Compound	Symmetry	System	Method	Specific surface energy [J/m^2]
CoNiGeSi	Pmc21, #26	(010) face, film 11.6 angstroms in thickness	DFT (PBEsol)	2.40